Within DFT-PBEsol, an isolated sheet of TiSSe (uniaxial strain εyy = +4%, y in-plane and ⊥ shortest lattice vector) (remark: without LO-TO splitting) is found to have a highest optical phonon frequency at Γ of 358 1/cm.
Within PET-MAD-S 1.6 (machine-learned potential), Hf2Se3 [No. 148] (remark: without LO-TO splitting) is found to have a highest optical phonon frequency at Γ of 231 1/cm.
Within MACE-MPA-0 (machine-learned potential), CaYCu2Ga [No. 44] (remark: without LO-TO splitting) is found to have a highest optical phonon frequency at Γ of 183 1/cm.
Within DFT-PBEsol, Sc3CuO [No. 127] (remark: without LO-TO splitting) is found to have a highest optical phonon frequency at Γ of 469 1/cm.
Within DFT-PBEsol, Ni2CuIn4 [No. 166] (remark: without LO-TO splitting) is found to have a highest optical phonon frequency at Γ of 234 1/cm.
Within MACE-MPA-0 (machine-learned potential), CsMoBr6 [No. 166] (remark: without LO-TO splitting) is found to have a highest optical phonon frequency at Γ of 224 1/cm.
Within PET-OMAD-S (machine-learned potential), Pb4SnSe3Te2 [No. 107] (remark: without LO-TO splitting) is found to have a highest optical phonon frequency at Γ of 138 1/cm.
Within PET-OMat-S (machine-learned potential), HfRuGe [No. 62] (remark: without LO-TO splitting) is found to have a highest optical phonon frequency at Γ of 273 1/cm.
La2IrO5 [No. 87] was studied in MACE-MPA-0 (machine-learned potential) (remark: without LO-TO splitting), where its highest optical phonon frequency at Γ equals 622 1/cm.
RbCuFeTe2 [I-4m2] was studied in MACE-MPA-0 (machine-learned potential) (remark: not the ground state; without LO-TO splitting), where its highest optical phonon frequency at Γ equals 185 1/cm.
Within DFT-PBEsol, Ca2RuZnO6 [No. 87] (remark: without LO-TO splitting) is found to have a highest optical phonon frequency at Γ of 742 1/cm.
Within DFT-PBEsol, CoPd7 [No. 225] (remark: without LO-TO splitting) is found to have a highest optical phonon frequency at Γ of 250 1/cm.